Simulation summary

Task: estimate the HSE result for Cu3Sn (P63/mmc) (-1% biaxial strain in the (0001) plane).
Answer: mean in-plane normal stress in the tension-positive convention -1.814 GPa

Task: estimate the MACE-MPA-0 (machine-learned potential) result for Ag3As11 (Cm) (+2% biaxial strain in the (001) plane, other dimensions held) (remark: doubtful: a label or description may not fit the structure that was computed).
Answer: mean in-plane normal stress in the tension-positive convention 1.526 GPa

Q: What does optB86b-vdW give for Sb2S2Se (R-3m) (-2.25% biaxial strain in the (0001) plane)?
A: The mean in-plane normal stress in the tension-positive convention is -2.346 GPa.

Q: What does vdW-DF-cx give for WSe3 (Pm-3m) (+2.4% biaxial strain in the (001) plane, other dimensions held)?
A: The mean in-plane normal stress in the tension-positive convention is 4.066 GPa.

Task: estimate the HSEsol result for In4N2PSb (P3m1) (-3% biaxial strain in the (0001) plane).
Answer: mean in-plane normal stress in the tension-positive convention -4.249 GPa

Task: estimate the HSE result for zinc-blende HgSe (F-43m) (-2% biaxial strain in the (110) plane).
Answer: mean in-plane normal stress in the tension-positive convention -1.553 GPa

Task: estimate the rVV10 result for monoclinic BiIn₂SbTe₆ (Pm) ((001) in-plane biaxial strain of +3%, no out-of-plane cell relaxation).
Answer: mean in-plane normal stress in the tension-positive convention 2.155 GPa

Q: What does TM give for tetragonal F₂Sr₂Te₂Zn (P4̄m2) (+2.4% equibiaxial strain in (100))?
A: The mean in-plane normal stress in the tension-positive convention is 2.292 GPa.

Task: estimate the MS0 result for triclinic Ba₂SSeTe₂ (P1) (-2.4% equibiaxial strain in (001)).
Answer: mean in-plane normal stress in the tension-positive convention -1.613 GPa

Task: estimate the GGA-PBEsol result for monoclinic SeTeZn₂ (Cm) ((001) in-plane biaxial strain of +2.4%, no out-of-plane cell relaxation).
Answer: mean in-plane normal stress in the tension-positive convention 1.701 GPa

Task: estimate the r²SCAN result for VFeF6 (R-3) (-2% biaxial strain in the (0001) plane) (remark: doubtful).
Answer: mean in-plane normal stress in the tension-positive convention -0.684 GPa

Task: estimate the GGA-PBEsol result for rhombohedral SSeSn₄Te₂ (R3m) (+3.6% equibiaxial strain in (112̄0)).
Answer: mean in-plane normal stress in the tension-positive convention 2.265 GPa

Q: What does r²SCAN give for B7P2As3Sb2 (R3m) (+3.6% biaxial strain in the (11-20) plane, other dimensions held)?
A: The mean in-plane normal stress in the tension-positive convention is 10.93 GPa.

Q: What does HSE give for rhombohedral Ge₃S₂Se₂Sn (R3m) ((0001) in-plane biaxial strain of -1.5%, no out-of-plane cell relaxation)?
A: The mean in-plane normal stress in the tension-positive convention is -1.964 GPa.

Q: What does r²SCAN give for monoclinic MgO₆Sr₅ (C2/m) (+3% equibiaxial strain in (100))?
A: The mean in-plane normal stress in the tension-positive convention is 5.358 GPa.

Q: What does LDA give for monoclinic CaGe₃S₄ (Pm) ((010) in-plane biaxial strain of +2.4%, no out-of-plane cell relaxation)?
A: The mean in-plane normal stress in the tension-positive convention is 1.945 GPa.

Q: What does mBEEF give for monoclinic GeSSnTe (Pm) (-1% equibiaxial strain in (100))?
A: The mean in-plane normal stress in the tension-positive convention is -0.510 GPa.

Task: estimate the rVV10 result for SnMo2S5Se (Cm) (-2% biaxial strain in the (001) plane).
Answer: mean in-plane normal stress in the tension-positive convention -2.062 GPa

Task: estimate the GGA-PBEsol result for rhombohedral AsGaInN (R3m) (-2% equibiaxial strain in (0001)).
Answer: mean in-plane normal stress in the tension-positive convention -3.082 GPa

Task: estimate the r²SCAN result for monoclinic Ag₃Cl₆CuNa₂ (C2) (-3.6% equibiaxial strain in (100)) (remark: doubtful: the cell's symmetry or starting geometry may have kept it from a lower structure).
Answer: mean in-plane normal stress in the tension-positive convention -0.523 GPa

Task: estimate the r²SCAN result for triclinic CaGe₂O₅ (P1̄) (+2% equibiaxial strain in (100)).
Answer: mean in-plane normal stress in the tension-positive convention 5.806 GPa

Q: What does r²SCAN give for Y3Rh2Ag (P4/mmm) (+1.5% biaxial strain in the (001) plane, other dimensions held)?
A: The mean in-plane normal stress in the tension-positive convention is 3.030 GPa.

Q: What does HSE give for CaBi (P63/mmc) (+0.8% biaxial strain in the (0001) plane)?
A: The mean in-plane normal stress in the tension-positive convention is 0.691 GPa.

Q: What does HSE give for monoclinic Ag₁₀InSn (C2/m) (+1.5% equibiaxial strain in (001))?
A: The mean in-plane normal stress in the tension-positive convention is 0.772 GPa.